Simulation summary

- Rb3NdSb2O6 (P-3m1): r2SCAN meta-GGA mass density 4.86 g cm⁻³, energy above the convex hull of competing phases -52 meV atom⁻¹
- orthorhombic Li$_{2}$Mg$_{2}$Nb$_{5}$Ir$_{5}$Zn$_{4}$Ga$_{2}$ (Imm2): r2SCAN meta-GGA ΔH$_{f}$ -0.48 eV/atom
- tetragonal Hf$_{18}$Te$_{17}$ (P4mm): r²SCAN+D3 mass density 10.07 g cm⁻³, energy above the convex hull of competing phases 53 meV atom⁻¹, DOS at E$_{F}$ 0.72 per eV per atom
- garnet-type Mn$_{3}$Al$_{2}$Ge$_{3}$O$_{12}$, neutral point defect $\mathrm{V_{O}}$, in the oxygen-rich limit: r²SCAN+U formation energy 4.24 eV
- orthorhombic GdBS$_{3}$ (Pna2$_{1}$): HSE06 hybrid DFT calculated smallest direct band-gap energy E$_{g}$,dir 3.40 eV
- tetragonal Li$_{31}$MnO$_{8}$SCl$_{15}$ (P4mm): PBE0 calculated band gap E$_{g}$ 5.39 eV
- ThTiN2 (Pmmn): r2SCAN meta-GGA ΔH$_{f}$ -1.77 eV/atom
- KHf2Ti3C4O2 (P-3m1): r2SCAN meta-GGA net magnetic moment μ 0.00 μB per atom
- inverse Heusler Mn$_{2}$CoSi: r2SCAN meta-GGA calculated band gap E$_{g}$ 0.00 eV
- W3PoTe12O48 (P-1): r²SCANh calculated band gap E$_{g}$ 2.70 eV
- rhombohedral Ti$_{12}$Pt$_{2}$C$_{6}$N$_{5}$(0001) surface (R$\bar{3}$m): r2SCAN meta-GGA surface formation energy 1.07 J m-2
- hcp Rh (P6$_{3}$/mmc): r2SCAN meta-GGA ΔH$_{f}$ 0.05 eV/atom